First-principles data

optB88-vdW gives KNaO6At2 (space group R3) (remark: doubtful: it includes the strain energy of another functional's geometry) an energy relative to the composition-weighted average of KO3At and NaO3At in their R3c forms of 15.01 meV atom⁻¹.